First-principles data

YSbO$_{4}$ (space group P$\bar{1}$), wavelength: 193, thickness: 1000, diameter: 30, bias: 2, gap: HSE06, bands: semilocal
functional: AMSET (on r2SCAN's bands)
electron mobility (μ$_{e}$) in the PD: 49.8 cm² V⁻¹ s⁻¹
hole mobility in the photodiode: 1.5 cm² V⁻¹ s⁻¹

zinc-blende GaAs (space group F-43m), wavelength: 850, thickness: 600, diameter: 5, bias: 1.2, gap: G0W0, bands: hse06
functional: AMSET (on HSE06's bands)
electron mobility (μ$_{e}$) in the PD: 6012.0 cm² V⁻¹ s⁻¹
hole mobility in the photodiode: 349.8 cm² V⁻¹ s⁻¹

MgZn$_{4}$S$_{5}$ (space group I$\bar{4}$), wavelength: 248, thickness: 2000, diameter: 50, bias: 3, gap: HSE06, bands: semilocal
functional: AMSET (on r2SCAN's bands)
electron mobility (μ$_{e}$) in the PD: 241.8 cm² V⁻¹ s⁻¹
hole mobility in the photodiode: 23.2 cm² V⁻¹ s⁻¹

GaZr$_{2}$SbO$_{8}$ (space group Immm), wavelength: 193, thickness: 1200, diameter: 40, bias: 3, gap: HSE06, bands: semilocal
functional: AMSET (on r2SCAN's bands)
electron mobility (μ$_{e}$) in the PD: 131.0 cm² V⁻¹ s⁻¹
hole mobility in the photodiode: 16.0 cm² V⁻¹ s⁻¹

hexagonal yttrium oxide sulfide (space group P$\bar{3}$m1), wavelength: 266, thickness: 1000, diameter: 30, bias: 2, gap: HSE06, bands: semilocal
functional: AMSET (on r2SCAN's bands)
electron mobility (μ$_{e}$) in the PD: 47.6 cm² V⁻¹ s⁻¹
hole mobility in the photodiode: 16.2 cm² V⁻¹ s⁻¹

Ba3Bi2O6 (space group I4/mmm)
functional: AMSET (on HSE06's bands)
electron mobility (μ$_{e}$) in the PD: 16.4 cm² V⁻¹ s⁻¹
hole mobility in the photodiode: 90.7 cm² V⁻¹ s⁻¹

YBi2O3Cl3 (space group P4/nmm), wavelength: 248, thickness: 2000, diameter: 80, bias: 5, gap: HSE06, bands: semilocal
functional: AMSET (on r2SCAN's bands)
electron mobility (μ$_{e}$) in the PD: 22.8 cm² V⁻¹ s⁻¹
hole mobility in the photodiode: 6.2 cm² V⁻¹ s⁻¹

CaAs$_{2}$O$_{6}$ (space group Pnma), wavelength: 193, thickness: 2000, diameter: 80, bias: 5, gap: HSE06, bands: semilocal
functional: AMSET (on r2SCAN's bands)
electron mobility (μ$_{e}$) in the PD: 109.6 cm² V⁻¹ s⁻¹
hole mobility in the photodiode: 5.6 cm² V⁻¹ s⁻¹

Ba2InO3F (space group P4/nmm)
functional: AMSET (on r2SCAN's bands)
electron mobility (μ$_{e}$) in the PD: 29.8 cm² V⁻¹ s⁻¹
hole mobility in the photodiode: 10.2 cm² V⁻¹ s⁻¹

CaSnN₂ (space group #166), wavelength: 355, thickness: 2000, diameter: 50, bias: 3, gap: HSE06, bands: semilocal, electron mobility: 240, hole mobility: 23, shift: 0.3
functional: a device simulation on DFT inputs
remark: with an input set by hand
electron mobility (μ$_{e}$) in the PD: 240.0 cm² V⁻¹ s⁻¹
hole mobility in the photodiode: 23.0 cm² V⁻¹ s⁻¹

Ga$_{3}$GeSbAs$_{2}$ (space group Imm2), wavelength: 850, thickness: 800, diameter: 10, bias: 2.8, gap: HSE06, bands: hse06
functional: AMSET (on HSE06's bands)
electron mobility (μ$_{e}$) in the PD: 12892.3 cm² V⁻¹ s⁻¹
hole mobility in the photodiode: 1014.5 cm² V⁻¹ s⁻¹

Sr2CaPbSe4 (space group P4/mmm), wavelength: 980, thickness: 1000, diameter: 20, bias: 1, gap: HSE06, bands: hse06
functional: AMSET (on HSE06's bands)
electron mobility (μ$_{e}$) in the PD: 232.0 cm² V⁻¹ s⁻¹
hole mobility in the photodiode: 169.4 cm² V⁻¹ s⁻¹

In3As2P (space group Cmc21), wavelength: 850, thickness: 1500, diameter: 30, bias: 3, gap: HSE06, bands: hse06, hole mobility: 200
functional: AMSET (on HSE06's bands)
remark: with an input set by hand
electron mobility (μ$_{e}$) in the PD: 5480.5 cm² V⁻¹ s⁻¹

Hg$_{3}$ZnAs$_{2}$Br$_{2}$ (space group Pc), wavelength: 355, thickness: 2000, diameter: 80, bias: 5, gap: HSE06, bands: semilocal
functional: AMSET (on r2SCAN's bands)
electron mobility (μ$_{e}$) in the PD: 39.4 cm² V⁻¹ s⁻¹
hole mobility in the photodiode: 1.5 cm² V⁻¹ s⁻¹

HgZnBr4 (space group R-3m), wavelength: 355, thickness: 2000, diameter: 50, bias: 3, gap: HSE06, bands: semilocal
functional: AMSET (on r2SCAN's bands)
electron mobility (μ$_{e}$) in the PD: 8.6 cm² V⁻¹ s⁻¹
hole mobility in the photodiode: 4.5 cm² V⁻¹ s⁻¹

MgAlSbTe (space group Pmn21), wavelength: 355, thickness: 2000, diameter: 80, bias: 5, gap: HSE06, bands: semilocal
functional: AMSET (on r2SCAN's bands)
electron mobility (μ$_{e}$) in the PD: 188.9 cm² V⁻¹ s⁻¹
hole mobility in the photodiode: 117.8 cm² V⁻¹ s⁻¹

Al4As2S3 (space group Cmc21), wavelength: 266, thickness: 1200, diameter: 40, bias: 3, gap: HSE06, bands: semilocal
functional: AMSET (on r2SCAN's bands)
electron mobility (μ$_{e}$) in the PD: 121.5 cm² V⁻¹ s⁻¹
hole mobility in the photodiode: 33.0 cm² V⁻¹ s⁻¹

CdSnSe$_{3}$ (space group C222$_{1}$), wavelength: 470, thickness: 400, diameter: 20, bias: 0.8, gap: HSE06, bands: semilocal
functional: AMSET (on r2SCAN's bands)
electron mobility (μ$_{e}$) in the PD: 153.7 cm² V⁻¹ s⁻¹
hole mobility in the photodiode: 11.1 cm² V⁻¹ s⁻¹

InGeAsS (space group P3m1), wavelength: 580, thickness: 500, diameter: 5, bias: 0, gap: HSE06, bands: semilocal, shift: 0.1
functional: AMSET (on r2SCAN's bands)
remark: with an input set by hand
electron mobility (μ$_{e}$) in the PD: 551.4 cm² V⁻¹ s⁻¹
hole mobility in the photodiode: 224.0 cm² V⁻¹ s⁻¹

BiCd2BF4 (space group C2), wavelength: 580, thickness: 600, diameter: 10, bias: 0.5, gap: HSE06, bands: semilocal
functional: AMSET (on r2SCAN's bands)
remark: without piezoelectric scattering
electron mobility (μ$_{e}$) in the PD: 50.9 cm² V⁻¹ s⁻¹
hole mobility in the photodiode: 0.6 cm² V⁻¹ s⁻¹

ZnAs2 (space group P21/c), wavelength: 850, thickness: 600, diameter: 5, bias: 1.2, gap: G0W0, bands: hse06
functional: AMSET (on HSE06's bands)
electron mobility (μ$_{e}$) in the PD: 1060.5 cm² V⁻¹ s⁻¹
hole mobility in the photodiode: 318.4 cm² V⁻¹ s⁻¹

MgZnGe$_{2}$As$_{4}$ (space group I$\bar{4}$), wavelength: 670, thickness: 2500, diameter: 30, bias: 5, gap: HSE06, bands: semilocal
functional: AMSET (on r2SCAN's bands)
electron mobility (μ$_{e}$) in the PD: 4398.7 cm² V⁻¹ s⁻¹
hole mobility in the photodiode: 438.7 cm² V⁻¹ s⁻¹

RbNbS$_{2}$ (space group P6$_{3}$/mmc), wavelength: 850, thickness: 1500, diameter: 20, bias: 2, gap: HSE06, bands: hse06
functional: AMSET (on HSE06's bands)
electron mobility (μ$_{e}$) in the PD: 70.3 cm² V⁻¹ s⁻¹
hole mobility in the photodiode: 148.9 cm² V⁻¹ s⁻¹

Al$_{2}$CS (space group I$\bar{4}$2d), wavelength: 405, thickness: 400, diameter: 20, bias: 0.8, gap: HSE06, bands: semilocal
functional: AMSET (on r2SCAN's bands)
electron mobility (μ$_{e}$) in the PD: 392.8 cm² V⁻¹ s⁻¹
hole mobility in the photodiode: 66.1 cm² V⁻¹ s⁻¹

Sb$_{2}$TeO$_{8}$ (space group P2$_{1}$/c), wavelength: 266, thickness: 1200, diameter: 40, bias: 3, gap: HSE06, bands: semilocal
functional: AMSET (on r2SCAN's bands)
electron mobility (μ$_{e}$) in the PD: 146.5 cm² V⁻¹ s⁻¹
hole mobility in the photodiode: 5.0 cm² V⁻¹ s⁻¹

NdGaO3 (space group Pnma), wavelength: 193, thickness: 2000, diameter: 80, bias: 5, gap: HSE06, bands: semilocal
functional: AMSET (on r2SCAN's bands)
electron mobility (μ$_{e}$) in the PD: 82.5 cm² V⁻¹ s⁻¹
hole mobility in the photodiode: 5.4 cm² V⁻¹ s⁻¹

indium(III) phosphide (InP), wavelength: 670, thickness: 2000, diameter: 20, bias: 3, gap: HSE06, bands: semilocal, shift: 0.35
functional: AMSET (on r2SCAN's bands)
remark: with an input set by hand
electron mobility (μ$_{e}$) in the PD: 3085.5 cm² V⁻¹ s⁻¹
hole mobility in the photodiode: 137.3 cm² V⁻¹ s⁻¹

calcia (CaO), wavelength: 193, thickness: 2000, diameter: 50, bias: 3, gap: HSE06, bands: semilocal
functional: AMSET (on r2SCAN's bands)
electron mobility (μ$_{e}$) in the PD: 64.2 cm² V⁻¹ s⁻¹
hole mobility in the photodiode: 16.4 cm² V⁻¹ s⁻¹

TlMg2SbO6 (space group P-1)
functional: AMSET (on r2SCAN's bands)
electron mobility (μ$_{e}$) in the PD: 108.9 cm² V⁻¹ s⁻¹
hole mobility in the photodiode: 2.4 cm² V⁻¹ s⁻¹

CdZn(CN$_{2}$)$_{2}$ (space group I2$_{1}$2$_{1}$2$_{1}$), wavelength: 248, thickness: 2000, diameter: 50, bias: 3, gap: HSE06, bands: semilocal
functional: AMSET (on r2SCAN's bands)
electron mobility (μ$_{e}$) in the PD: 11.1 cm² V⁻¹ s⁻¹
hole mobility in the photodiode: 2.3 cm² V⁻¹ s⁻¹

Tl$_{6}$PbBr$_{8}$ (space group R$\bar{3}$)
functional: AMSET (on r2SCAN's bands)
electron mobility (μ$_{e}$) in the PD: 1.7 cm² V⁻¹ s⁻¹
hole mobility in the photodiode: 1.7 cm² V⁻¹ s⁻¹

Ho$_{4}$In$_{2}$O$_{9}$ (space group Cmc2$_{1}$), wavelength: 213, thickness: 1200, diameter: 40, bias: 3, gap: HSE06, bands: semilocal
functional: AMSET (on r2SCAN's bands)
electron mobility (μ$_{e}$) in the PD: 81.2 cm² V⁻¹ s⁻¹
hole mobility in the photodiode: 3.4 cm² V⁻¹ s⁻¹